Calculated properties

rhombohedral intermetallic BaHg in No. 166 / LDA / density of states N(E) averaged over approximately EF ± 0.4 eV 0.721 states/eV per atom
β-CuPd, -2% strain applied along the [110] axis / MACE-MPA-0 (machine-learned potential) / frequency of the lowest Γ-point optical mode (negative values denote imaginary frequencies) 190.3 1/cm